w-aluminum nitride, $\mathrm{Zr_{Al}}$–$\mathrm{S_{N}}$, charge -1, spin 1/2, about C1 symmetry, nucleus: S with 3 Al at 2.18 to 2.19 Å and 1 Zr at 2.42 Å, part of the defect, 2.42 Å from the atom with the most spin by DFT-HSE06 (remark: the ground state is unsure) → ³³S NQCC 3.91 MHz, quadrupole asymmetry parameter 0.19, N↑ − N↓ in the atom's Voronoi cell 0.063 electrons, site-projected net spin of s character (PAW sphere) -0.002 electrons, N$_p$↑ − N$_p$↓ in the atom's PAW sphere -0.008 electrons, d-projected spin magnetization within the atom's PAW sphere 0.019 electrons
silicon-I, $\mathrm{S_{Si}}$–$\mathrm{N_{Si}}$, charge 0, spin 1/2, about C3v symmetry, nucleus: S with 3 Si at 2.31 Å, part of the defect, 2.31 Å from the atom with the most spin by PBEsol on HSE06 geometries (remark: the cell is far too small for this state; sensitive to the k-mesh) → ³³S NQCC 23.7 MHz, N↑ − N↓ in the atom's Voronoi cell 0.027 electrons